DFT results

Task: estimate the r2SCAN+rVV10 result for KCu8Se8 (Cmmm, #65).
Answer: magnetic moment 0.00 μB/atom

Q: What does r2SCAN+rVV10 give for AgSb2Se3Br (P21/m)?
A: The magnetic moment is 0.00 μB/atom.

Q: What does r2SCAN meta-GGA give for AlAsO4 (P2/c, #13)?
A: The magnetic moment is 0.00 μB/atom.

Q: What does r2SCAN+D4 give for ScI3 (P63/mmc, #194)?
A: The magnetic moment is 0.00 μB/atom.

Task: estimate the r2SCAN meta-GGA result for Li2PbBi (Fm-3m, #225).
Answer: magnetic moment 0.00 μB/atom

Q: What does r2SCAN meta-GGA give for KIrS2 (R-3m, #166)?
A: The magnetic moment is 0.00 μB/atom.

Task: estimate the r2SCAN+rVV10 result for ZnV2O6 (C2, #5).
Answer: magnetic moment 0.00 μB/atom

Task: estimate the r2SCAN+rVV10 result for Sr2Hg2Te (R-3m).
Answer: magnetic moment 0.00 μB/atom

Q: What does r2SCAN meta-GGA give for Cs2PbGeCl6 (Pc, #7)?
A: The magnetic moment is 0.00 μB/atom.

Task: estimate the r2SCAN meta-GGA result for Tl4Ca2O3 (P-3m1).
Answer: magnetic moment 0.00 μB/atom

Task: estimate the r2SCAN meta-GGA result for Au2SiP2 (I-42d).
Answer: magnetic moment 0.00 μB/atom

Task: estimate the r2SCAN meta-GGA result for Ga3SbSe2Br2 (Imm2, #44).
Answer: magnetic moment 0.00 μB/atom